Computed values

Calculations on the ligand transfer F* + CH3COOH → CH3COO* + HF, which hands CH3COO to a top Zr atom (originally bonded to 6 F) on (100) face of β-ZrF4 (1.54 nm² surface cell) with r²SCAN+rVV10 yield an interatomic O-Zr distance in the activated complex (bond made by the reaction) of 2.06 angstrom, an interatomic H-F distance in the activated complex (bond made by the reaction) of 0.95 angstrom, an interatomic H-O distance in the activated complex (bond cleaved by the reaction) of 2.18 angstrom and a lower bound on the barrier's imaginary frequency along the reaction coordinate at the transition state of 418 1/cm.